DFT results

[r2SCAN with semicore states] amorphous InGaZnO4, O atom (bonded to 1 In, 2 Ga and 1 Zn at 1.86 to 2.22 Å), defect-free, quenched sample 3 (remark: such values missed their lab check; a learned potential made the glass): ¹⁷O NMR quadrupolar coupling parameter C_Q = 1.84 MHz
[PBE0-D3(BJ)/SMD//B3LYP-D4] aqueous cleavage of the Si-O bond of C6H18O3Si3 (SMILES C[Si]1(C)O[Si](C)(C)[O:2][Si:1](C)(C)O1, between its mapped atoms) by acid hydrolysis with H3O⁺, associative attack at 1 molar etchant, with 3 more water molecules included explicitly (remark: this method missed its lab check; the change with temperature is unreliable; probably too high, as the hydronium must stay beside the bond): log10 of the per-bond transition state theory rate in s⁻¹ at 80 °C in 1 M etchant = -2.5, log10 of the per-bond transition state theory rate in s⁻¹ at 160 °C in 1 M etchant = -1.4
[RPBE + transition-state theory with a kT/h prefactor] an O vacancy near the interface of amorphous Al2O3 on β-Ga2O3(-201), 6.0 Å into the β-Ga2O3 from interface 1, total charge 0, reaction: the O vacancy + H2 → 2 H on its cations (remark: one path at one site in one model; not checked against measurements): log10(k_reverse [s⁻¹]) at 125 °C, incl. ZPE = -6.3, log10(k_reverse [s⁻¹]) at 400 °C, incl. ZPE = 1.8
[RPBE-D3//r2SCAN+rVV10] ZrCp(NMe2)3 adsorbed on α-cristobalite SiO2(101) with 4.9 single silanols per nm², coverage 0.61 per nm², reacted: ZrC11H24N3 (with H from the surface, on O) (remark: the same calculation in r2SCAN+rVV10 missed its lab check; other products may be lower): reactive chemisorption energy, gas-phase reference (negative = exothermic) = -2.05 eV
[hybrid DFT (HSE06)] theta-aluminum oxide, Al monovacancy, charge +1, spin 1, on the Al site with 4 O at a mean 1.77 Å, about C1 symmetry, nucleus: O with 2 Al at 1.89 to 1.90 Å, with the most spin (remark: the state is in doubt): site-projected net spin of p character (PAW sphere) = 0.713 electrons
[HSE06-D3(BJ)//r2SCAN+rVV10] clean GaAs(001) with α-type c(4×4) reconstruction, reaction CBr4(g) → CBr3* + Br* (dissociative adsorption; CBr3 goes to the As atom and Br to the Ga atom) at the two atoms of one dimer (bare Ga and bare As), middle dimer in its block, cell area 1.28 nm² (remark: r2SCAN+rVV10 missed its lab check on barriers): activation barrier relative to the adsorbed state = 0.56 eV, ΔE‡ measured from the infinitely separated reactants = -0.43 eV, Ea,rev = 1.98 eV, maximum uphill energy along the reaction pathway, from any state to any later one = 0.56 eV
[optB88-vdW//r2SCAN+rVV10] bare Cu(111) slab, reaction RuO4 → RuO3* + O* at a full inhibitor layer of 1-hexyne (bound by BuCCH → C6H9* + ½ H2; 6.1 per nm²), less one molecule per cell,, 1.48 nm² surface unit cell (remark: not checked against measurements): reaction energy from the separated reactants to the adsorbed products = -2.42 eV
[HSE06 on r2SCAN geometries] amorphous mixed oxide of indium, gallium and zinc in the atomic proportions 2:3:1, In atom (bonded to 6 O; 2.60 Å from the defect) at interstitial H (charge -1; as a hydroxyl; nearest metals Ga at 2.4 Å, In at 2.6 Å, Ga at 2.6 Å, In at 3.0 Å and Zn at 3.1 Å) (remark: such values missed their lab check, which had only other elements; a learned potential made the glass; metals trap two of the electrons, and in HSE06 such forms are almost never as stable as charge +1; the sign means little, as η is near 1): ¹¹⁵In quadrupole coupling C_Q (eQV_zz/h) = -114 MHz
[r2SCAN + Boltzmann transport] pentatitanium trisilicide (Ti5Si3) (space group P63/mcm, hexagonal) (remark: this method missed its lab check): phonon-limited electron mean free path at 295 K along the a axis, calculated as ρλ divided by the phonon-limited resistivity = 4.42 nm, c-axis electron mean free path at 295 K, ρλ/ρph = 5.36 nm, current-weighted electron mean free path along the a axis at 295 K = 4.62 nm, current-weighted electron mean free path along the c axis at 295 K = 5.61 nm
[harmonic transition-state theory on r2SCAN+rVV10//rev-vdW-DF2] AlHCl2* → AlCl2* + H* on Al/Ni-terminated NiAl(110) (remark: the same calculation in rev-vdW-DF2 missed its lab check on barriers): log10 of the forward rate coefficient in s⁻¹ at 200 °C = 13.0, log10 of the forward rate coefficient in s⁻¹ at 300 °C = 13.0, log10 of the forward rate coefficient in s⁻¹ at 400 °C = 13.1, log10 of the reverse rate constant in s⁻¹ at 300 °C, per site at unit coverages = 11.4, log10 of the reactive sticking probability at 300 °C = 0.0
[DFT (LDA)] barium-doped HfO2, monoclinic P21/c polymorph, 3.12% cation-site substitution, 1.56% of O sites vacant as compensation, epitaxially strained to the (111) plane of the polar phase at -1% biaxial strain, in its own lowest-energy orientation, single Hf31BaO63 SQS (remark: not checked against measurements): calculated energy gap (counting any defect levels) = 4.0 eV
[ωB97M-V//ωB97X-D3(BJ)] gaseous ZnH(OiPr), name: hydrido(isopropoxo)zinc (remark: the ion is at best metastable): Zn-centred 4s character of the orbital holding the additional electron in the structurally relaxed anion = 37 %, H-centred 1s character of the orbital holding the additional electron in the structurally relaxed anion = 19 %, O-centred 2p character of the orbital holding the additional electron in the structurally relaxed anion = 5 %, proportion of the added electron's orbital lying outside the occupied shells of the free atoms at the optimized anion geometry = 36 %, rms radius of the added electron's orbital at the anion equilibrium geometry = 2.3 Å
[harmonic transition-state theory on RPBE//rev-vdW-DF2] the reaction HCOOH* → CHOH* + O* on Rh(111): log10 of the forward rate coefficient in s⁻¹ at 200 °C = -1.5, log10 of the forward rate coefficient in s⁻¹ at 300 °C = 0.9, log10 of the forward rate coefficient in s⁻¹ at 400 °C = 2.5, log10 of the reverse rate constant in s⁻¹ at 300 °C, per site at unit coverages = 5.3, log10 of the reactive sticking probability at 300 °C = -15.1
[HSE06 on r2SCAN geometries] amorphous Ga-Zn oxide (Ga:Zn = 1:5), O atom (bonded to 1 Ga and 3 Zn; 3.40 Å from the defect) at an O vacancy holding two H (charge +2; as one H on metal and a hydroxyl; the missing O was bonded to 4 Zn; nearest metals Zn at 2.1 Å, Zn at 2.2 Å, Zn at 2.3 Å, Zn at 2.8 Å and Zn at 3.7 Å) (remark: such values missed their lab check; a learned potential made the glass): ¹⁷O NMR quadrupolar coupling parameter C_Q = -1.53 MHz
[ωB97M-V/C-PCM//B3LYP-D4] the aqueous cleavage of the Si-N bond of Si(NH2)3-N(CH3)SiH3 (a cluster model of SiCN) by HF with H3O⁺, 3 further explicit waters, etchant at 1 mol/L, its parts already together, an alternative to the lowest path found, associative path (remark: this method missed its lab check; ωB97M-V's Si-N barriers are far below those from measured etch rates): maximum Gibbs energy rise from the reactants or any minimum to a later transition state at 25 °C = 47.1 kJ mol⁻¹
[PBEsol ΔSCF on r2SCAN+rVV10 geometries] clean c-TaN(100) with a distorted structure, Cl atom (in ClH2Si; bonded to Si, and to Ta of the surface) of reacted SiH2Cl2 (split into ClH2Si (on Ta) and Cl (on Ta)), coverage = 0.65/nm2 (remark: not checked against measurements; the thin slab distorts; the surface is metastable, as it has a lower form; the slab is probably too thin, so it may be 0.4 eV off; other products may be lower): Cl 2p3/2 BE shift (after adding the work function of the surface without adsorbates, reference: Cl attached to Si in SiH2Cl2 vapor) = -2.98 eV
[transition-state theory on r2SCAN+rVV10] NH2/NH-terminated amorphous Si3N4 (4.3 NH2/nm², 4.3 NH/nm²), reaction N-[C3H7Cl2Si]* + MoCl5 → N-MoCl4* + [C3H7Cl2Si]Cl at a full inhibitor layer of trichloro(propyl)silane (bound by Si(nPr)Cl3 + H* → SiC3H7Cl2* + HCl; 2.6 per nm²), less one molecule per cell,, at a gas pressure of 10 Pa, in a 1.16 nm² simulation cell (remark: not checked against measurements; from a constrained structure, not a true saddle; its edge-sharing tetrahedra may be unusually reactive; one patch of a glass that a learned potential made; the slab has a lower form; with estimated vibrations): log10 A (s⁻¹), reaction from the adsorbed state, 400 °C = 13.2, log10 of the forward rate constant from the adsorbed state (s⁻¹) at 400 °C = -6.3
[r2SCAN on r2SCAN+rVV10 geometries] SiBCN (amorphous, 8 at% H, model formula Si28B24N54C8H10), reaction B-C + H2 → B-H + H-C of one molecule with one B-C bond, at the bond with the most stable TS found (remark: barely checked against measurements; the glass is a bond-switching model; this glass's gap and easiest reactions may be those of defects; probably about 0.2 eV too low, to judge by coupled cluster on molecules): Ea (from the molecule's lowest state next to the bond) = 0.60 eV
[ωB97X-D3(BJ)] gaseous AlMe2Br, name: bromodimethylaluminium: distance from the aluminum centre to a ligand carbon atom = 1.942 Å, Al–Br distance = 2.266 Å, smallest Br–Al–C valence angle = 116 °, largest bromine–aluminum–carbon bond angle = 117 °, C–Al–C angle = 127 °
[one-shot HSE06 on r2SCAN+rVV10 orbitals and geometries] freestanding (100)-oriented tetragonal Hf0.5Zr0.5O2 (P42/nmc) thin film with a thickness of 8 cation layers, clean (1×2) surface unit cell, Hf planes alternating with Zr planes, indexed to a 3.6 × 3.6 × 5.2 Å bulk cell (remark: not checked against measurements; the film left that phase as it relaxed, and what it became depends on the search): surface excess energy per unit area relative to the parent crystal, averaged over both sides = 1.168 J/m², energy above the bulk monoclinic (P21/c) polymorph = 463.7 meV per cation
[hybrid DFT (HSE06)] monoclinic ZrO2 (space group P21/c), Li on Zr's site (remark: the host's gap may be too narrow): (1-/1+) charge transition level above the VBM = 1.62 eV, (1-/1+) charge transition level below the CBM = 3.65 eV, (3-/1-) charge transition level above the VBM = 1.67 eV, (3-/1-) charge transition level below the CBM = 3.60 eV
[ωB97M-V without VV10//ωB97X-D3(BJ)] gaseous TiF2(NMe2), name: (dimethylamido)difluorotitanium: μ = 2.84 D
[r2SCAN+rVV10] antipolar ZrO2 (orthorhombic, Pbca, No. 61) with site occupancies of 6.25% Al (cation) and 3.12% F (anion), cell and ions relaxed to zero stress, single Zr30Al2O62F2 SQS cell: mean Bader net atomic charge on aluminum = 2.60 e, mean Bader net atomic charge on zirconium = 2.69 e, mean Bader net atomic charge on oxygen = -1.36 e, mean Bader net atomic charge on fluorine = -0.87 e
[r2SCAN+rVV10] bare W(110), reaction Ru(tmm)(CO)3 → Ru(tmm)(CO)2* + CO* (Ru(tmm)(CO)3 = tricarbonyl(trimethylenemethane)ruthenium) at a full inhibitor layer of (dimethylamino)trimethylsilane (bound by SiMe3(NMe2) → SiC5H14N* + ½ H2; 2.0 per nm²), 1.48 nm² cell (remark: not checked against measurements; the inhibitors move aside, over an unknown barrier; the top may be a constrained point on the way into the layer): transition-state level, with the zero of energy at the separated reactants = 0.99 eV, ΔETS, inhibited minus uninhibited surface, each at its best site = 6.72 eV